Computed values

HfAl2F8 [C2/m, no. 12] was studied in r²SCAN, where its Hill shear modulus equals 20.83 GPa, its Hill-averaged Young's modulus equals 55.84 GPa, its Poisson's ratio νH in the Hill approximation equals 0.340, its longitudinal acoustic velocity (polycrystalline average) equals 4.420 km s⁻¹ and its transverse wave speed cT in a polycrystalline solid equals 2.175 km s⁻¹.

LaY4 [Cmmm] was studied in GGA-PBEsol, where its lowest zone-centre optic mode frequency (negative when imaginary) equals 39.69 1/cm.

Within HSE06+D3(BJ), C4H16Cl6N2Pt [Immm, no. 71] is found to have a theoretical Eg of 3.59 eV.

Within GGA-PBEsol, Fe3Ir [P4/mmm, no. 123] is found to have a lowest zone-centre optic mode frequency (negative when imaginary) of 134.6 1/cm.